Relaxed structures from a DFT study of Cu on Si's site at the Si core of the Frank partial of vacancy type in SiC (P63mc)

They can include metastable forms and reference structures, such as a clean host or a free molecule. Learned potentials proposed many of the starting structures, and made any amorphous part.

The defect in the dipole's cell (C360CuSi359, net moment 1 μB), relaxed in r2SCAN:
720
Lattice="15.9459 -19.0004 0.0069 16.0182 19.0004 0.1043 0 0 12.3107" pbc="T T T"
Si 19.47 -8.435 0.05
C 21.251 -8.993 0.054
Si 24.794 -8.031 0.066
C 14.191 -6.49 0.05
C 19.475 -6.549 0.073
Si 15.976 -5.931 0.069
Si 21.228 -5.865 0.076
C 16.022 -4.061 0.106
C 21.242 -4.005 0.097
C 10.705 -3.709 0.067
Si 17.785 -3.44 0.112
Si 12.544 -3.336 0.104
C 8.99 2.868 0.119
Si 21.256 3.971 0.144
C 10.69 5.61 0.117
Si 7.12 5.75 0.066
C 21.28 5.836 0.106
C 16.01 5.932 0.123
Si 12.458 6.381 0.119
Si 17.772 6.57 0.115
C 7.128 7.658 0.065
C 12.467 8.262 0.097
C 17.768 8.463 0.09
Si 10.659 8.69 0.088
Si 15.991 9.081 0.09
C 10.659 10.577 0.068
C 17.86 -1.567 0.151
C 12.686 -1.511 0.187
Si 10.977 -0.869 0.236
Si 16.124 -0.936 0.162
Si 21.332 -0.924 0.154
C 16.122 0.93 0.194
Si 19.532 1.546 0.215
Si 14.387 1.552 0.208
C 14.293 3.412 0.163
C 19.494 3.416 0.155
Si 10.734 3.75 0.154
Si 16.032 4.058 0.153
C 11.041 0.92 0.295
C 21.261 0.904 0.288
Si 9.222 1.026 0.399
Si 6.357 0.231 1.223
C 4.496 -0.357 1.343
C 25.444 0.489 1.302
C 7.996 -3.319 1.406
C 2.629 -2.901 1.442
Si 4.458 -2.306 1.416
Si 0.801 0.327 1.423
C 16.794 -16.75 1.467
C 18.623 -14.198 1.519
C 13.247 -14.027 1.499
Si 15.042 -13.481 1.512
Si 20.41 -13.516 1.548
C 15.046 -11.566 1.542
C 9.731 -11.107 1.517
Si 13.287 -10.824 1.536
C 7.944 -8.393 1.5
Si 11.512 -8.15 1.538
C 6.163 -5.677 1.475
Si 7.968 -5.226 1.461
C 30.911 -0.3 1.535
Si 27.276 0.551 1.464
C 6.353 2.287 1.479
Si 2.672 2.88 1.468
C 20.403 -11.586 1.574
Si 18.609 -10.996 1.562
C 18.596 -9.097 1.581
C 13.264 -8.932 1.555
C 23.923 -8.741 1.602
Si 16.827 -8.458 1.577
Si 22.117 -8.299 1.597
C 16.838 -6.569 1.604
C 22.116 -6.427 1.613
C 11.515 -6.267 1.556
Si 18.602 -5.939 1.615
Si 13.335 -5.833 1.592
Si 23.86 -5.689 1.602
C 18.635 -4.068 1.644
C 13.392 -3.984 1.639
C 23.832 -3.847 1.602
Si 20.385 -3.411 1.646
Si 9.814 -3.011 1.61
Si 25.44 -2.902 1.593
C 29.11 -2.919 1.565
Cu 24.087 -0.866 1.632
C 27.412 2.542 1.562
Si 29.217 3.043 1.574
Si 8.04 3.311 1.632
Si 23.887 3.772 1.574
C 8.032 5.222 1.618
C 23.937 5.625 1.589
Si 25.756 5.992 1.599
Si 9.778 6.103 1.647
Si 20.419 6.498 1.641
C 9.797 7.988 1.629
Si 7.982 8.379 1.606
C 15.121 8.428 1.634
C 20.419 8.383 1.62
Si 23.995 8.716 1.608
Si 13.327 8.95 1.631
Si 18.656 9.074 1.624
C 13.314 10.854 1.608
C 18.641 10.974 1.605
Si 11.506 11.316 1.603
Si 22.202 11.411 1.601
Si 16.858 11.635 1.603
C 11.487 13.243 1.59
C 16.841 13.558 1.582
Si 13.217 14.105 1.581
Si 18.639 14.174 1.575
Si 14.979 16.762 1.553
Si 15.175 -3.419 1.651
C 15.269 -1.554 1.699
C 20.468 -1.552 1.689
Si 13.544 -0.915 1.725
Si 18.717 -0.942 1.696
C 18.694 0.924 1.75
Si 16.957 1.561 1.732
C 11.679 3.324 1.705
C 22.106 3.324 1.686
C 16.896 3.438 1.695
Si 13.41 3.993 1.697
Si 18.644 4.051 1.689
C 13.372 5.846 1.663
C 18.643 5.928 1.657
Si 15.125 6.54 1.658
C 9.947 -1.179 1.804
C 13.565 0.928 1.757
Si 11.826 1.509 1.808
Si 22.166 1.467 1.846
C 8.763 -0.068 2.047
C 7.282 -0.559 2.612
Si 24.603 1.193 2.816
Si 7.179 -2.511 2.9
Si 3.572 0.306 2.916
C 14.06 -16.685 3.004
Si 15.887 -16.093 3.013
C 15.922 -14.169 3.046
Si 12.385 -13.302 3.043
Si 8.845 -7.853 3.039
C 8.83 -5.953 3.018
Si 5.312 -4.949 3.006
C 5.345 -3.005 2.966
C 1.727 -0.323 2.953
C 28.103 -0.255 3.042
C 3.593 2.239 2.999
Si 5.409 2.909 3.026
Si 17.719 -13.554 3.062
C 17.72 -11.636 3.094
C 12.383 -11.388 3.07
Si 15.944 -10.968 3.087
Si 21.265 -10.883 3.121
Si 10.636 -10.575 3.059
C 15.934 -9.074 3.109
C 21.251 -8.994 3.129
C 10.598 -8.682 3.07
Si 14.176 -8.367 3.101
Si 19.469 -8.436 3.127
Si 24.794 -8.032 3.139
C 14.191 -6.49 3.128
C 24.791 -6.157 3.136
Si 15.976 -5.931 3.147
Si 10.658 -5.573 3.095
Si 26.497 -5.24 3.125
C 10.705 -3.709 3.145
C 26.454 -3.253 3.11
Si 28.166 -2.297 3.095
Si 29.986 0.364 3.075
C 24.704 3.044 3.082
Si 26.56 3.311 3.105
C 5.387 4.873 3.079
C 26.602 5.235 3.135
Si 7.12 5.75 3.144
Si 23.079 6.315 3.136
C 7.128 7.658 3.142
C 23.078 8.193 3.144
C 10.66 10.576 3.141
C 21.304 10.842 3.142
C 15.972 10.985 3.146
Si 14.173 11.561 3.142
Si 19.538 11.584 3.14
C 14.145 13.503 3.121
C 19.528 13.505 3.118
Si 15.93 14.192 3.117
C 15.906 16.12 3.095
Si 17.731 16.752 3.083
C 19.473 -6.552 3.151
Si 21.224 -5.87 3.157
C 16.022 -4.061 3.184
C 21.234 -4.014 3.178
Si 17.785 -3.44 3.19
Si 12.544 -3.336 3.182
Si 22.962 -3.314 3.156
C 17.859 -1.567 3.231
C 23.061 -1.483 3.202
Si 16.123 -0.936 3.24
Si 21.325 -0.933 3.249
C 8.99 2.867 3.197
C 14.294 3.412 3.24
C 19.497 3.416 3.231
Si 10.734 3.75 3.232
Si 21.258 3.97 3.22
Si 16.033 4.058 3.23
C 10.69 5.61 3.194
C 21.281 5.835 3.18
C 16.011 5.932 3.2
Si 12.458 6.381 3.197
Si 17.772 6.569 3.192
C 12.467 8.261 3.174
C 17.768 8.463 3.167
Si 10.659 8.69 3.164
Si 21.323 8.949 3.154
Si 15.991 9.081 3.168
C 12.686 -1.511 3.265
Si 10.977 -0.869 3.313
C 16.122 0.93 3.271
Si 19.548 1.546 3.295
Si 14.387 1.552 3.285
C 11.041 0.92 3.372
C 21.293 0.904 3.372
Si 9.221 1.026 3.476
Si 6.357 0.23 4.3
C 4.496 -0.357 4.421
C 25.291 0.43 4.442
C 16.792 -16.751 4.546
Si 7.968 -5.226 4.539
C 7.996 -3.319 4.484
C 2.629 -2.902 4.52
Si 4.458 -2.306 4.494
Si 0.799 0.326 4.502
Si 2.671 2.879 4.546
C 18.623 -14.199 4.597
C 13.238 -14.039 4.577
Si 15.036 -13.488 4.589
Si 20.41 -13.517 4.625
C 15.043 -11.57 4.62
C 9.731 -11.106 4.595
Si 18.609 -10.996 4.64
Si 13.286 -10.825 4.613
C 13.264 -8.933 4.632
C 7.944 -8.392 4.578
Si 11.511 -8.15 4.615
C 11.515 -6.268 4.634
C 6.163 -5.677 4.553
C 29.106 -2.923 4.639
Si 24.199 -1.106 4.621
C 30.908 -0.302 4.616
Si 27.211 0.524 4.56
C 6.353 2.287 4.557
C 27.376 2.514 4.639
Si 23.884 3.775 4.65
Si 14.975 16.76 4.63
C 20.403 -11.587 4.652
C 18.596 -9.098 4.66
C 23.924 -8.742 4.678
Si 16.827 -8.458 4.656
Si 22.115 -8.306 4.675
C 16.838 -6.57 4.683
C 22.112 -6.44 4.691
Si 18.602 -5.94 4.693
Si 13.334 -5.833 4.669
Si 23.859 -5.714 4.685
C 18.633 -4.068 4.724
C 13.391 -3.984 4.717
C 23.839 -3.903 4.683
Si 15.175 -3.419 4.729
Si 20.381 -3.409 4.725
Si 9.814 -3.011 4.687
Si 25.475 -2.964 4.685
Si 29.198 3.025 4.651
Si 8.04 3.311 4.71
C 8.032 5.222 4.696
C 23.938 5.628 4.661
C 13.372 5.845 4.74
C 18.643 5.928 4.734
Si 25.757 5.994 4.678
Si 9.779 6.102 4.724
Si 15.126 6.54 4.735
Si 20.419 6.499 4.717
C 9.798 7.988 4.706
Si 7.983 8.378 4.683
C 15.121 8.428 4.711
C 20.419 8.383 4.697
Si 23.995 8.716 4.684
Si 13.327 8.95 4.708
Si 18.657 9.074 4.701
C 13.314 10.854 4.684
C 18.641 10.974 4.683
Si 11.505 11.314 4.674
Si 22.201 11.411 4.679
Si 16.858 11.634 4.681
C 11.485 13.244 4.656
C 16.84 13.557 4.659
Si 13.215 14.102 4.655
Si 18.639 14.173 4.652
C 15.269 -1.554 4.777
C 20.454 -1.549 4.779
Si 13.544 -0.915 4.802
Si 18.71 -0.94 4.779
C 13.565 0.928 4.834
C 18.697 0.926 4.824
Si 16.959 1.562 4.807
C 11.679 3.324 4.783
C 22.098 3.344 4.766
C 16.897 3.439 4.772
Si 13.41 3.993 4.774
Si 18.645 4.051 4.766
C 9.947 -1.179 4.881
Si 11.826 1.509 4.886
Si 22.177 1.498 4.957
C 8.762 -0.068 5.125
C 7.282 -0.559 5.689
Si 24.49 1.262 5.909
C 5.345 -3.005 6.044
Si 7.179 -2.511 5.978
C 1.726 -0.324 6.03
Si 3.571 0.306 5.994
C 14.049 -16.692 6.081
Si 15.881 -16.097 6.09
C 15.918 -14.172 6.124
Si 17.717 -13.556 6.14
Si 12.385 -13.3 6.121
C 12.385 -11.387 6.148
Si 10.637 -10.574 6.137
C 10.598 -8.682 6.148
Si 8.845 -7.853 6.117
C 8.829 -5.953 6.096
Si 5.312 -4.95 6.084
C 28.074 -0.271 6.121
C 3.592 2.238 6.077
Si 5.409 2.909 6.104
C 17.718 -11.637 6.171
Si 15.943 -10.97 6.165
Si 21.265 -10.884 6.2
C 15.933 -9.075 6.187
C 21.251 -8.997 6.209
Si 14.175 -8.368 6.178
Si 19.471 -8.435 6.205
Si 24.797 -8.038 6.221
C 14.191 -6.49 6.206
C 19.476 -6.548 6.229
C 24.799 -6.17 6.22
Si 15.976 -5.931 6.225
Si 21.23 -5.867 6.232
Si 10.657 -5.573 6.172
Si 26.515 -5.256 6.214
C 10.705 -3.709 6.223
Si 22.983 -3.318 6.218
C 26.49 -3.329 6.207
Si 28.159 -2.326 6.178
C 23.141 -1.424 6.206
Si 29.972 0.357 6.151
C 24.707 3.082 6.17
Si 26.551 3.319 6.187
C 5.387 4.873 6.157
C 26.606 5.242 6.212
Si 7.12 5.749 6.222
Si 23.079 6.317 6.214
C 7.129 7.657 6.22
C 23.079 8.194 6.221
C 17.769 8.463 6.245
Si 10.661 8.689 6.241
Si 21.323 8.949 6.232
Si 15.992 9.08 6.245
C 10.664 10.572 6.219
C 21.303 10.841 6.22
C 15.973 10.984 6.223
Si 14.173 11.559 6.219
Si 19.538 11.584 6.218
C 14.143 13.501 6.198
C 19.527 13.505 6.196
Si 15.928 14.19 6.194
C 15.903 16.119 6.172
Si 17.73 16.751 6.16
C 16.021 -4.061 6.262
C 21.245 -4.002 6.253
Si 17.784 -3.439 6.268
Si 12.543 -3.336 6.26
C 17.855 -1.566 6.312
C 12.686 -1.511 6.343
Si 16.121 -0.935 6.319
Si 21.343 -0.921 6.311
C 16.123 0.931 6.347
C 8.99 2.868 6.275
C 14.294 3.413 6.318
C 19.495 3.418 6.31
Si 10.734 3.75 6.309
Si 21.253 3.98 6.3
Si 16.033 4.058 6.308
C 10.69 5.61 6.272
C 21.28 5.842 6.259
C 16.011 5.932 6.278
Si 12.459 6.38 6.274
Si 17.773 6.569 6.269
C 12.469 8.259 6.252
Si 10.976 -0.869 6.391
C 11.041 0.92 6.45
Si 19.539 1.547 6.375
Si 14.387 1.552 6.362
C 21.275 0.91 6.455
Si 9.221 1.026 6.554
Si 6.358 0.23 7.378
C 4.497 -0.358 7.498
C 25.261 0.454 7.506
C 16.789 -16.753 7.623
C 6.163 -5.678 7.63
Si 7.968 -5.226 7.617
C 7.996 -3.319 7.561
C 2.628 -2.902 7.597
Si 4.458 -2.307 7.571
Si 0.797 0.324 7.578
Si 27.191 0.529 7.635
C 6.353 2.287 7.634
Si 2.67 2.878 7.623
C 18.622 -14.2 7.675
C 13.237 -14.04 7.655
Si 15.035 -13.489 7.667
Si 20.41 -13.517 7.703
C 15.043 -11.571 7.698
C 20.403 -11.588 7.73
C 9.732 -11.104 7.673
Si 18.608 -10.996 7.717
Si 13.286 -10.824 7.691
C 18.596 -9.097 7.737
C 13.264 -8.932 7.71
Si 16.827 -8.458 7.733
C 7.943 -8.392 7.655
Si 11.511 -8.15 7.693
C 11.515 -6.267 7.712
Si 13.334 -5.833 7.747
Si 25.49 -2.971 7.749
C 29.11 -2.93 7.721
Si 24.22 -1.103 7.7
C 30.902 -0.305 7.691
C 27.372 2.517 7.717
Si 29.194 3.025 7.729
Si 23.883 3.789 7.731
C 23.937 5.637 7.742
C 11.493 13.223 7.746
C 16.839 13.557 7.737
Si 13.216 14.095 7.736
Si 18.638 14.173 7.73
Si 14.974 16.757 7.708
C 23.924 -8.745 7.758
Si 22.116 -8.305 7.752
C 16.839 -6.569 7.76
C 22.114 -6.438 7.768
Si 18.604 -5.938 7.771
Si 23.861 -5.711 7.758
C 18.638 -4.066 7.8
C 13.391 -3.984 7.794
C 23.84 -3.892 7.756
Si 15.174 -3.418 7.806
Si 20.388 -3.407 7.8
Si 9.814 -3.011 7.765
C 20.477 -1.548 7.843
Si 8.04 3.311 7.787
C 22.097 3.35 7.843
Si 18.644 4.052 7.845
C 8.032 5.222 7.774
C 13.372 5.845 7.818
C 18.643 5.929 7.812
Si 25.758 5.997 7.755
Si 9.779 6.103 7.802
Si 15.127 6.539 7.813
Si 20.419 6.501 7.797
C 9.799 7.988 7.784
Si 7.983 8.377 7.762
C 15.123 8.426 7.789
C 20.419 8.385 7.776
Si 23.995 8.716 7.762
Si 13.33 8.947 7.786
Si 18.656 9.075 7.779
C 13.318 10.848 7.763
C 18.641 10.974 7.761
Si 11.51 11.307 7.758
Si 22.201 11.411 7.756
Si 16.857 11.634 7.758
C 15.267 -1.554 7.855
Si 13.542 -0.914 7.88
Si 18.72 -0.94 7.851
C 13.565 0.928 7.911
C 18.691 0.925 7.904
Si 16.955 1.562 7.886
C 11.679 3.324 7.861
C 16.896 3.439 7.85
Si 13.41 3.993 7.852
C 9.947 -1.179 7.959
Si 11.826 1.509 7.963
Si 22.166 1.504 8.036
C 8.762 -0.068 8.203
C 7.282 -0.559 8.767
Si 24.481 1.267 8.995
C 5.345 -3.005 9.121
Si 7.179 -2.511 9.055
C 1.727 -0.324 9.106
Si 3.572 0.306 9.07
C 14.049 -16.692 9.158
Si 15.881 -16.097 9.167
C 15.918 -14.172 9.201
Si 17.717 -13.555 9.217
Si 12.385 -13.3 9.199
C 17.719 -11.637 9.249
C 12.385 -11.386 9.225
Si 15.943 -10.97 9.242
Si 10.637 -10.573 9.215
C 10.598 -8.681 9.226
Si 8.845 -7.853 9.195
C 8.829 -5.953 9.174
Si 5.312 -4.95 9.162
C 28.071 -0.269 9.193
Si 29.972 0.357 9.226
C 3.593 2.238 9.153
Si 5.409 2.909 9.181
C 24.705 3.085 9.25
C 5.387 4.873 9.235
Si 17.73 16.751 9.238
Si 21.265 -10.884 9.277
C 15.934 -9.075 9.264
C 21.251 -8.996 9.286
Si 14.176 -8.367 9.256
Si 19.471 -8.435 9.282
Si 24.797 -8.036 9.297
C 14.191 -6.49 9.283
C 19.476 -6.548 9.306
C 24.798 -6.166 9.297
Si 15.976 -5.931 9.302
Si 21.231 -5.866 9.309
Si 10.657 -5.573 9.25
Si 26.515 -5.255 9.291
C 16.023 -4.061 9.339
C 21.246 -4.002 9.33
C 10.705 -3.709 9.3
Si 17.785 -3.439 9.344
Si 12.543 -3.336 9.337
Si 22.984 -3.316 9.294
C 26.49 -3.327 9.285
Si 28.159 -2.325 9.255
C 23.143 -1.422 9.261
Si 26.55 3.319 9.267
C 26.606 5.242 9.29
C 10.69 5.61 9.349
Si 7.12 5.749 9.3
C 21.28 5.842 9.339
Si 23.079 6.319 9.295
Si 17.772 6.57 9.348
C 7.129 7.657 9.298
C 23.079 8.196 9.301
C 12.468 8.26 9.33
C 17.769 8.463 9.323
Si 10.661 8.689 9.321
Si 21.323 8.95 9.311
Si 15.992 9.081 9.323
C 10.663 10.574 9.302
C 21.303 10.842 9.298
C 15.973 10.984 9.302
Si 14.173 11.559 9.298
Si 19.538 11.584 9.296
C 14.143 13.501 9.28
C 19.527 13.505 9.274
Si 15.928 14.19 9.273
C 15.904 16.118 9.25
C 17.86 -1.567 9.383
C 12.685 -1.511 9.421
Si 16.123 -0.935 9.394
Si 21.346 -0.919 9.386
C 16.12 0.93 9.425
Si 14.386 1.552 9.44
C 8.99 2.868 9.352
C 14.293 3.413 9.396
C 19.494 3.418 9.388
Si 10.734 3.75 9.387
Si 21.254 3.979 9.379
Si 16.032 4.058 9.386
C 16.011 5.932 9.356
Si 12.459 6.38 9.352
Si 10.976 -0.869 9.469
C 11.041 0.92 9.527
C 21.267 0.909 9.531
Si 19.535 1.546 9.453
Si 9.222 1.027 9.632
Si 6.358 0.231 10.455
C 7.996 -3.319 10.639
Si 4.458 -2.306 10.649
C 4.496 -0.357 10.576
C 25.274 0.446 10.574
C 16.793 -16.751 10.699
C 13.238 -14.038 10.732
Si 15.036 -13.488 10.745
C 7.943 -8.392 10.734
C 6.163 -5.677 10.708
Si 7.968 -5.226 10.694
C 2.629 -2.902 10.675
Si 0.802 0.326 10.653
Si 27.204 0.529 10.712
C 6.353 2.287 10.712
Si 2.672 2.879 10.7
C 18.623 -14.199 10.752
Si 20.41 -13.516 10.78
C 15.043 -11.57 10.775
C 20.403 -11.586 10.808
C 9.731 -11.105 10.75
Si 18.609 -10.996 10.794
Si 13.286 -10.824 10.768
C 18.597 -9.096 10.814
C 13.264 -8.932 10.787
C 23.924 -8.741 10.836
Si 16.827 -8.457 10.81
Si 22.115 -8.304 10.83
Si 11.511 -8.15 10.771
C 16.839 -6.569 10.837
C 22.113 -6.437 10.845
C 11.515 -6.267 10.789
Si 18.604 -5.939 10.848
Si 13.335 -5.833 10.825
Si 23.858 -5.707 10.833
C 23.84 -3.892 10.832
Si 9.814 -3.011 10.843
Si 25.478 -2.957 10.815
C 29.107 -2.924 10.802
Si 24.205 -1.092 10.783
C 30.913 -0.303 10.763
C 27.376 2.516 10.795
Si 29.198 3.026 10.807
Si 23.884 3.782 10.812
C 23.938 5.632 10.823
Si 25.757 5.996 10.833
Si 7.982 8.379 10.84
Si 23.995 8.716 10.841
C 13.314 10.854 10.842
C 18.641 10.974 10.839
Si 11.505 11.315 10.841
Si 22.201 11.411 10.834
Si 16.858 11.635 10.836
C 11.485 13.245 10.836
C 16.84 13.557 10.815
Si 13.216 14.102 10.817
Si 18.639 14.173 10.808
Si 14.977 16.76 10.786
C 18.636 -4.067 10.876
C 13.392 -3.984 10.872
Si 15.175 -3.418 10.883
Si 20.385 -3.408 10.876
C 15.269 -1.554 10.931
C 20.466 -1.55 10.912
Si 18.714 -0.939 10.926
Si 8.04 3.311 10.865
C 11.679 3.324 10.938
C 22.1 3.341 10.921
C 16.895 3.439 10.928
Si 13.41 3.993 10.93
Si 18.643 4.052 10.923
C 8.032 5.222 10.851
C 13.372 5.846 10.896
C 18.642 5.929 10.89
Si 9.779 6.102 10.88
Si 15.126 6.54 10.891
Si 20.419 6.499 10.876
C 9.798 7.988 10.862
C 15.121 8.428 10.867
C 20.419 8.384 10.854
Si 13.327 8.95 10.864
Si 18.657 9.074 10.858
C 9.947 -1.179 11.037
Si 13.544 -0.914 10.958
C 13.565 0.928 10.99
C 18.686 0.925 10.98
Si 11.826 1.509 11.041
Si 16.953 1.562 10.963
Si 22.176 1.49 11.105
C 8.763 -0.068 11.28
C 7.282 -0.559 11.845
Si 7.179 -2.511 12.133
Si 3.572 0.306 12.148
Si 24.541 1.238 12.087
C 14.06 -16.685 12.234
Si 15.887 -16.093 12.244
Si 5.312 -4.949 12.239
C 5.345 -3.005 12.199
C 1.727 -0.323 12.184
C 3.593 2.239 12.231
C 15.922 -14.169 12.279
Si 17.719 -13.554 12.294
Si 12.387 -13.298 12.276
C 17.72 -11.636 12.326
C 12.385 -11.385 12.303
Si 15.944 -10.968 12.319
Si 10.637 -10.574 12.292
C 15.934 -9.074 12.341
C 10.598 -8.682 12.303
Si 14.176 -8.367 12.334
Si 8.845 -7.853 12.273
C 8.83 -5.953 12.251
Si 10.658 -5.573 12.328
Si 28.169 -2.296 12.336
C 23.089 -1.448 12.271
C 28.118 -0.259 12.261
Si 29.992 0.363 12.297
Si 5.409 2.91 12.259
C 24.711 3.074 12.332
Si 26.56 3.318 12.348
C 5.387 4.873 12.312
C 15.906 16.12 12.328
Si 17.732 16.753 12.316
Si 21.265 -10.882 12.355
C 24.791 -6.155 12.377
Si 26.498 -5.238 12.38
Si 22.972 -3.298 12.365
C 26.455 -3.251 12.382
C 26.607 5.242 12.367
Si 23.079 6.315 12.373
C 23.078 8.193 12.379
Si 21.323 8.949 12.388
C 21.304 10.842 12.376
C 15.972 10.985 12.38
Si 14.173 11.562 12.376
Si 19.538 11.584 12.373
C 14.145 13.503 12.357
C 19.528 13.505 12.351
Si 15.93 14.192 12.351
